First-principles data

Compound & System & Method & Remark & Ionization energy (IE) of the surface toward which the polarization points [eV] & Ionization energy (IE) at the face with negative polarization charge [eV] & Electron affinity (EA) on the face with positive polarisation charge [eV] & Electron affinity (EA) on the face with negative polarisation charge [eV] & Calculated energy band gap (counting any surface states) [eV] \\
\hline
unsupported (001) nanosheet comprising 6 cationic layers of orthorhombic Pca21-Hf$_{0.5}$Zr$_{0.5}$O$_{2}$ & c as the polar axis, Hf and Zr alternating plane by plane, 1 by 2 supercell of area 53 Å² with 1 O²⁻ shifted to its positive face from its negative face & r2SCAN+rVV10 & not checked against measurements; it may have no barrier to the lower form; only metastable; the k-mesh can miss a band edge & 7.42 & 8.06 & 3.57 & 4.20 & 3.86 \\